Simulation summary

When CaLa2O4 [Pbam] is calculated with the learned potential PET-MAD, at its own relaxed structure and not DFT's, the volume V after geometry optimisation with a machine-learned force field is 15.87 Å3/atom, the MLIP formation energy (MLIP-relaxed structures) is -3.484 eV per atom and the MLIP energy above competing phases (MLIP-relaxed structures) is 70 meV per atom.